Simulation summary

When solid Al2(C8H18As)2(Et)4 (C8H18As has SMILES CC(C)(C)[As-]C(C)(C)C) (molecular crystal, space group P2/c, 2 formula units per primitive cell, hypothetical packing copied from the In analogue) is calculated with rev-vdW-DF2, the mean r(Al–C) is 2.006 Å, the mean r(Al–As) is 2.588 Å, the shortest C···H contact between neighbouring molecules is 2.75 Å, the closest intermolecular H···H contact is 2.36 Å and the closest intermolecular C···C contact is 3.62 Å.